Simulation summary

With r²SCAN+rVV10, we obtain for the reaction Ru(EtCp)2 → C14H17Ru* + H* (by C-H scission, and then H2O leaves to the gas; Ru(EtCp)2 = bis(ethylcyclopentadienyl)ruthenium) at a full inhibitor layer of 3-hexyne (bound by hexyne + H* → C6H11*; 2.8 per nm²) on model of the native oxide film on cobalt, wurtzite CoO(0001) with bridging OH at a surface density of 5.7 nm⁻² (slab cell with a surface area of 1.40 nm²) (remark: not checked against measurements) a reaction energy (from the separated reactants to the adsorbed products) of 1.26 eV and a reaction energy (from the separated reactants to the separated products) of 2.00 eV. Calculations on the reaction Hf(NMe2)4 → C8H23HfN4* + H* (by C-H scission; Hf(NMe2)4 = tetrakis(dimethylamido)hafnium) at a full inhibitor layer of butanal (bound by butanal → C4H7O* + ½ H2; 5.4 per nm²) on clean (111) surface of platinum (slab cell with a surface area of 1.67 nm²) with r²SCAN+rVV10 (remark: an unconfirmed saddle; the inhibitors move aside, over an unknown barrier; the reference layer relaxed to a lower form) yield a Bader charge of the reacting C atom at the transition state of 0.58 e and a Bader charge of the reacting H atom at the transition state of -0.04 e. With transition-state theory on r²SCAN+rVV10, we obtain for the reaction O-[C10H23Si]* + MoO2Cl2 → O-MoOCl2(O[C10H23Si])* at a full inhibitor layer of (dimethylamino)dimethyl(octyl)silane (bound by SiMe2(nOct)(NMe2) + H* → SiC10H23* + C2H7N; 2.8 per nm²) on a-SiO₂ with an OH site density of 4.1 sites/nm² (10 Pa gas pressure, 1.45 nm² cell) (remark: not checked against measurements; an unconfirmed saddle; one patch of a glass that a learned potential made; the slab has a lower form; with estimated vibrations) a log10 of the prefactor of the reaction from the adsorbed state in s⁻¹ (400 °C) of 12.4 and a log10 of the rate constant of the reaction from the adsorbed state in s⁻¹ (400 °C) of -3.1. Calculations on the reaction HfCl4 → HfCl3* + Cl* at a full inhibitor layer of (dimethylamino)trimethylsilane (bound by SiMe3(NMe2) → SiC5H14N* + H*; 2.7 per nm²), less one molecule per cell, on bare CoSi2(111), ending in a Si-Co-Si trilayer (1.10 nm² cell) with r²SCAN+rVV10 yield a reacting Hf-Cl distance at the transition state of 2.88 Å, a reacting Hf-Si distance at the transition state of 3.00 Å and a reacting Cl-Si distance at the transition state of 2.72 Å. Calculations on the reaction CoCp(CO)2 → Co(C5H5)(CO)* + CO* (CoCp(CO)2 = dicarbonyl(cyclopentadienyl)cobalt) on clean (111) surface of copper (slab cell with a surface area of 0.88 nm²) with RPBE//r²SCAN+rVV10 (remark: not checked against measurements; a structure isn't fully relaxed) yield a reaction energy (from the separated reactants to the adsorbed products) of 0.49 eV. Calculations on the reaction [C6H6N]* + SiH3(NSi2H6) → NSi2H6* + [C6H6N]SiH3 at a full inhibitor layer of aniline (bound by aniline → C6H6N* + ½ H2; 4.5 per nm²) on bare TiN(100) slab (10 Pa gas pressure, 1.78 nm² cell) with transition-state theory on rev-vdW-DF2//r²SCAN+rVV10 (remark: not checked against measurements; a higher saddle may lie on the way; from a constrained structure, not a true saddle; its electronic state is in doubt; other bonds change too; the top may be a constrained point on the way into the layer; with estimated vibrations) yield a log10 of the rate constant of the reaction from the adsorbed state in s⁻¹ (250 °C) of -19.6. Calculations on the reaction O-H* + Hf(NMe2)4 → O-Hf(NMe2)3* + HNMe2 (Hf(NMe2)4 = tetrakis(dimethylamido)hafnium) at a full inhibitor layer of butanoic acid (bound by nPrCOOH + OH* → C4H7O2* + H2O; 5.0 per nm²) on amorphous HfO2 with 6.7 OH per nm² (1.19 nm² cell, gas at 10 Pa) with transition-state theory on r²SCAN+rVV10 (remark: not checked against measurements; from a constrained structure, not a true saddle; one patch of a glass that a learned potential made; the final products' energy is unknown; with estimated vibrations) yield a log10 of the net rate per site in s⁻¹, ignoring competing reactions (150 °C) of -64.3, a log10 of the net rate per site in s⁻¹, ignoring competing reactions (250 °C) of -53.1 and a log10 of the net rate per site in s⁻¹, ignoring competing reactions (350 °C) of -45.4. With HSE06-D3(BJ)//r²SCAN+rVV10, we obtain for the reaction C7H5O2* + H* → PhCOOH at a full inhibitor layer of benzoic acid (bound by PhCOOH + OH* → C7H5O2* + H2O; 4.5 per nm²) on amorphous Al2O3 with 7.2 OH per nm² (1.11 nm² cell) (remark: r2SCAN+rVV10 missed its lab check on layers' densities and losses; one patch of a glass that a learned potential made; the saddle may be that of another motion; the slab has a lower form) an activation barrier of 1.29 eV. Calculations on the reaction MoF6 → MoF5* + F* at a full inhibitor layer of butanal (bound by butanal → C4H7O* + ½ H2; 4.0 per nm²) on clean (110) surface of tungsten (slab cell with a surface area of 1.48 nm²) with rev-vdW-DF2//r²SCAN+rVV10 (remark: not checked against measurements; from a constrained structure, not a true saddle; the top may be a constrained point on the way into the layer) yield a transition-state energy (relative to the separated reactants) of -0.24 eV and a shift of the transition-state energy by the inhibitor (inhibited less uninhibited surface, each at its best site) of 2.37 eV. With rev-vdW-DF2//r²SCAN+rVV10, we obtain for the reaction Ru(dmpd)* + H2 → RuH* + Hdmpd on Cu2O(100) with 5.6 bridging OH per nm² (a model of copper's native oxide), carrying the product of O-H* + Ru(dmpd)2 → O-Ru(dmpd)* + Hdmpd (slab cell with a surface area of 1.43 nm²) (remark: not checked against measurements; the precursor's own reaction is doubtful; the reference surface relaxed to a lower form) a reaction energy (from the separated reactants to the adsorbed products) of -0.15 eV, a reaction energy (from the separated reactants to the separated products) of 2.49 eV, a reaction energy (from the separated reactants to the separated products, with the surface annealed) of 1.80 eV and a desorption energy of the gaseous product of 2.64 eV. Calculations on the reaction Ge-H* + Ru(EtCp)2 → Ge-Ru(EtCp)* + EtCpH (Ru(EtCp)2 = bis(ethylcyclopentadienyl)ruthenium) on Si₀.₅Ge₀.₅(100) terminated with OH on the Si atom and H on the Ge atom of every dimer, on alternate sides of the row (10 Pa gas pressure, 1.22 nm² cell) with transition-state theory on r²SCAN+rVV10 (remark: this method missed its lab check on sticking probabilities; a lower path may exist; crowded by its periodic images; one random arrangement of the alloy) yield a Arrhenius activation energy of the reaction from the adsorbed state (250 °C) of 2.14 eV, a log10 of the prefactor of the reaction from the adsorbed state in s⁻¹ (250 °C) of 12.7, a log10 of the rate constant of the reaction from the adsorbed state in s⁻¹ (250 °C) of -7.9, a log10 of the reverse rate constant in s⁻¹ (250 °C) of 1.8 and a log10 of the reaction probability per collision (250 °C) of -16.9. Calculations on the reaction Ru(cymene)(chd) → Ru(cymene)* + chd* (Ru(cymene)(chd) = (1,3-cyclohexadiene)(p-cymene)ruthenium) on clean (0001) surface of cobalt (slab cell with a surface area of 1.47 nm²) with rev-vdW-DF2//r²SCAN+rVV10 (remark: r2SCAN+rVV10 missed its lab check on barriers) yield a transition-state energy (relative to the separated reactants) of -0.16 eV. Calculations on the reaction Hf(NMe2)4 → C8H23HfN4* + H* (by C-H scission; Hf(NMe2)4 = tetrakis(dimethylamido)hafnium) at a full inhibitor layer of butanal (bound by butanal → C4H7O* + H*; 3.8 per nm²), less one molecule per cell, on bare C54-TiSi2(001) (1.57 nm² cell, gas at 10 Pa) with transition-state theory on r²SCAN+rVV10 (remark: not checked against measurements; a product has no bond to the surface, and might desorb; the inhibitors move aside, over an unknown barrier; the slab has a lower form; with estimated vibrations) yield a log10 of the reverse rate constant in s⁻¹ (250 °C) of 12.6. Calculations on the reaction Ru(tmm)(CO)3 → C7H5O3Ru* + H* (by C-H scission; Ru(tmm)(CO)3 = tricarbonyl(trimethylenemethane)ruthenium) at a full inhibitor layer of 1-hexene (bound by BuCHCH2 → C6H11* + ½ H2; 4.4 per nm²) on clean (0001) surface of ruthenium (10 Pa gas pressure, 1.57 nm² cell) with transition-state theory on r²SCAN+rVV10 (remark: not checked against measurements; an unconfirmed saddle; assumes that the H is carried off; the inhibitors move aside, over an unknown barrier; with estimated vibrations) yield a log10 of the net rate per site in s⁻¹, ignoring competing reactions (150 °C) of -19.4, a log10 of the net rate per site in s⁻¹, ignoring competing reactions (250 °C) of -15.9 and a log10 of the net rate per site in s⁻¹, ignoring competing reactions (350 °C) of -13.5. Calculations on tetrakis(dimethylamido)hafnium adsorbed on a full inhibitor layer of pyridine (bound by pyridine → pyridine*; 1.9 per nm²) on disordered RuO₂ adlayer on Ru(0001) with surface OH coverage of 3.8 per nm² (model of native RuOx on Ru) (10 Pa gas pressure, 1.57 nm² cell) with transition-state theory on rev-vdW-DF2//r²SCAN+rVV10 (remark: not checked against measurements; its electronic state is in doubt; one patch of a glass that a learned potential made; the reference layer relaxed to a lower form; with estimated vibrations) yield a log10 of the equilibrium fractional coverage by the intact molecule, ignoring reactions (250 °C) of -7.3. Calculations on MoCl5 adsorbed on a full inhibitor layer of (dimethylamino)trimethylsilane (bound by SiMe3(NMe2) + H* → SiC3H9* + C2H7N; 3.4 per nm²) on Si(100)-(2×1), with one OH and one H on each dimer, and every OH on the same side of the row (1.18 nm² cell) with transition-state theory on rev-vdW-DF2//r²SCAN+rVV10 (remark: not checked against measurements; with estimated vibrations) yield a Arrhenius activation energy of molecular desorption (400 °C) of 0.47 eV, a log10 of the rate constant of molecular desorption in s⁻¹ (250 °C) of 12.0 and a log10 of the rate constant of molecular desorption in s⁻¹ (400 °C) of 13.1. Calculations on H2 adsorbed on a full inhibitor layer of ethanol (bound by EtOH + OH* → C2H5O* + H2O; 4.7 per nm²) on amorphous Ta2O5 with 4.7 OH per nm² (1.27 nm² cell, gas at 10 Pa) with transition-state theory on HSE06-D3(BJ)//r²SCAN+rVV10 (remark: r2SCAN+rVV10 missed its lab check on layers' densities and losses; one patch of a glass that a learned potential made; the slab has a lower form) yield a log10 of the equilibrium fractional coverage by the intact molecule, ignoring reactions (250 °C) of -7.4. Calculations on the reaction C2H5O* + H2 → EtOH + H* at a full inhibitor layer of ethanol (bound by EtOH + OH* → C2H5O* + H2O; 4.5 per nm²) on hydroxylated monoclinic ZrO2(-111), with 4.5 bridging OH per nm² (1.33 nm² cell, gas at 10 Pa) with transition-state theory on ωB97M-V//r²SCAN+rVV10 (remark: r2SCAN+rVV10 missed its lab check on layers' densities and losses) yield a Arrhenius activation energy of the reaction from the adsorbed state (250 °C) of 1.52 eV, a log10 of the rate constant of the reaction from the adsorbed state in s⁻¹ (250 °C) of -3.6, a log10 of the reverse rate constant in s⁻¹ (250 °C) of 8.2, a Arrhenius activation energy of desorption of the gaseous product (250 °C) of 1.09 eV, a log10 of the rate constant of desorption of the gaseous product in s⁻¹ (250 °C) of 6.4 and a log10 of the reaction probability per collision (250 °C) of -18.3. Calculations on the reaction ZnEt2 → C4H9Zn* + H* (by C-H scission; ZnEt2 = diethylzinc) at a full inhibitor layer of butanethiol (bound by BuSH → C4H9S* + ½ H2; 5.9 per nm²) on clean (110) surface of molybdenum (slab cell with a surface area of 1.54 nm²) with optB88-vdW//r²SCAN+rVV10 (remark: not checked against measurements; the inhibitors move aside, over an unknown barrier; the top may be a constrained point on the way into the layer) yield a transition-state energy (relative to the separated reactants) of 1.90 eV and a shift of the transition-state energy by the inhibitor (inhibited less uninhibited surface, each at its best site) of 3.30 eV. With optB88-vdW//r²SCAN+rVV10, we obtain for the reaction C3H9OSi* + H* → C3H10OSi at a full inhibitor layer of (dimethylamino)trimethylsilane (bound by SiMe3(NMe2) + H* → SiC3H9* + C2H7N; 2.8 per nm²) on OH-terminated wurtzite ZnO(0001) with a bridging hydroxyl density of 5.6 nm⁻² (slab cell with a surface area of 1.44 nm²) (remark: r2SCAN+rVV10 missed its lab check on layers' densities and losses; the polar slab has an unscreened field; the saddle may be that of another motion) an activation barrier of 1.40 eV. With transition-state theory on optB88-vdW//r²SCAN+rVV10, we obtain for tricarbonyl(trimethylenemethane)ruthenium adsorbed on a full inhibitor layer of butanethiol (bound by BuSH → C4H9S* + H*; 2.5 per nm²) on bare TiC(100) slab (10 Pa gas pressure, 1.21 nm² cell) (remark: not checked against measurements; with estimated vibrations) a log10 of the equilibrium fractional coverage by the intact molecule, ignoring reactions (250 °C) of -6.7. With r²SCAN+rVV10, we obtain for the reaction N-H* + Mn(iPr-amd)2 → N-Mn(iPr-amd)* + HiPr-amd (Mn(iPr-amd)2 = bis(N,N'-diisopropylacetamidinato)manganese) on non-crystalline Si₃N₄ with 4.3 surface NH₂ and 4.3 surface NH per square nanometer (slab cell with a surface area of 2.33 nm²) (remark: this method missed its lab check on barriers; a higher saddle may lie on the way; its edge-sharing tetrahedra may be unusually reactive; one patch of a glass that a learned potential made; the adsorbed molecule has a nearly broken bond; the slab has a lower form) an activation barrier (from the adsorbed state) of 0.20 eV. Calculations on the reaction C2H3O2* → CH3* + CO2 at a full inhibitor layer of acetic acid (bound by AcOH → C2H3O2* + ½ H2; 5.2 per nm²) on bare c-TaN(100) (distorted) (slab cell with a surface area of 1.54 nm²) with transition-state theory on r²SCAN+rVV10 (remark: this method missed its lab check on layers' densities and losses; a structure isn't fully relaxed; the ideal slab's distortion is peculiar to this cell; with estimated vibrations) yield a Arrhenius activation energy of desorption of the gaseous product (250 °C) of 0.69 eV, a log10 of the prefactor of desorption of the gaseous product in s⁻¹ (250 °C) of 15.9 and a log10 of the rate constant of desorption of the gaseous product in s⁻¹ (250 °C) of 9.3. With rev-vdW-DF2//r²SCAN+rVV10, we obtain for an inhibitor layer of (dimethylamino)trimethylsilane (bound by SiMe3(NMe2) → SiC5H14N* + ½ H2) on bare W₂N(001) isostructural with tetragonal β-Mo₂N (slab cell with a surface area of 1.46 nm²) (remark: r2SCAN+rVV10 missed its lab check on layers' densities and losses; its electronic state is in doubt; the slab has a lower form) a saturation coverage (until sites run out or further molecules gain over 1.3 eV less than the first) of 2.0 molecules per nm².